Computed values

crystal  symmetry  system  theory  remark  result
quartz (SiO2)  P3_221, No. 154  Al_Si–C_Si center, charge +1, spin 1, about C1 symmetry, nucleus: Si with 4 O at 1.59 to 1.68 Å, 4.41 Å from the atom with the most spin  HSE06 hybrid DFT  -  spin density integrated over the atom's Voronoi cell -0.011 electrons; s-orbital spin population in the atom's PAW sphere -0.003 electrons; Np↑ − Np↓ in the atom's PAW sphere -0.009 electrons; Nd↑ − Nd↓ in the atom's PAW sphere -0.002 electrons
amorphous-phase IrSi  -  melt-and-quench method  GGA-PBEsol  a learned potential made the glass  density 12.5 g/cm3; volume change from the Pnma crystal with as many atoms (uncertain by 0.5 points or more) 4.0 %
CHCCCH* → CHCCC* + H* on Ru(10-15)  -  -  harmonic transition-state theory on RPBE//rev-vdW-DF2  -  log10 of the rate constant of the forward reaction in s⁻¹ at 200 °C 5.7; log10 of the rate constant of the forward reaction in s⁻¹ at 300 °C 7.1; log10 of the rate constant of the forward reaction in s⁻¹ at 400 °C 8.1; log10(k_rev/s⁻¹) at 300 °C, per site at unit coverages 5.9; log10 of the reaction probability per gas-surface collision at 300 °C 0.0
gaseous CHI3  -  -  PBE0-D3(BJ)  -  molecular dipole 0.58 D; energy of the highest occupied molecular orbital -7.26 eV; calculated ε_LUMO − ε_HOMO 4.54 eV; E_ZPE 44.3 kJ mol⁻¹; standard molar entropy at 298 K 354 J/(mol K); harmonic frequency of the mode with the highest IR intensity 606 cm⁻¹